Computed values

Within r2SCAN+rVV10, non-crystalline SnO$_{2}$–ZnO–In$_{2}$O$_{3}$ (43.7 mol% SnO$_{2}$, 41.4 mol% ZnO, 14.9 mol% In$_{2}$O$_{3}$) (remark: a learned potential made the glass; this method failed its lab check; its conductivities tend to be low) is found to have a Allen-Feldman thermal conductivity at 300 K of 0.810 W/(m K) and a thermal diffusivity at 300 K of 0.312 mm²/s.

Within r2SCAN+rVV10, non-crystalline (TiO$_{2}$)$_{0.644}$(Ta$_{2}$O$_{5}$)$_{0.13}$(PbO)$_{0.136}$(SiO$_{2}$)$_{0.09}$ (remark: a learned potential made the glass; this method failed its lab check; its conductivities tend to be low) is found to have a Allen-Feldman thermal conductivity at 300 K of 0.847 W/(m K) and a thermal diffusivity at 300 K of 0.354 mm²/s.

non-crystalline Ge$_{13}$Te$_{8}$Se$_{53}$S$_{26}$ (at.%) was studied in r2SCAN+rVV10 (remark: a learned potential made the glass; this method failed its lab check; its conductivities tend to be low), where its Allen-Feldman thermal conductivity at 300 K equals 0.118 W/(m K) and its thermal diffusivity at 300 K equals 0.0930 mm²/s.

amorphous In54Sn24Zn14Si8 oxide was studied in r2SCAN+rVV10 (remark: a learned potential made the glass; this method failed its lab check; its conductivities tend to be low), where its Allen-Feldman thermal conductivity at 300 K equals 0.732 W/(m K) and its thermal diffusivity at 300 K equals 0.297 mm²/s.

amorphous Hf89Y11 oxide was studied in r2SCAN+rVV10 (remark: a learned potential made the glass; this method failed its lab check; its conductivities tend to be low), where its Allen-Feldman thermal conductivity at 300 K equals 0.875 W/(m K) and its thermal diffusivity at 300 K equals 0.339 mm²/s.

non-crystalline Ge$_{50}$Te$_{33}$Se$_{17}$ (at.%) was studied in r2SCAN+rVV10 (remark: a learned potential made the glass; this method failed its lab check; its conductivities tend to be low), where its Allen-Feldman thermal conductivity at 300 K equals 0.186 W/(m K) and its thermal diffusivity at 300 K equals 0.133 mm²/s.

non-crystalline Ge$_{15}$Se$_{35}$S$_{50}$ (at.%) was studied in r2SCAN+rVV10 (remark: a learned potential made the glass; this method failed its lab check; its conductivities tend to be low), where its Allen-Feldman thermal conductivity at 300 K equals 0.132 W/(m K) and its thermal diffusivity at 300 K equals 0.103 mm²/s.

non-crystalline Si$_{0.53}$Mg$_{0.47}$O$_{0.75}$N$_{0.52}$ was studied in r2SCAN+rVV10 (remark: a learned potential made the glass; this method failed its lab check; its conductivities tend to be low), where its Allen-Feldman thermal conductivity at 300 K equals 1.20 W/(m K) and its thermal diffusivity at 300 K equals 0.524 mm²/s.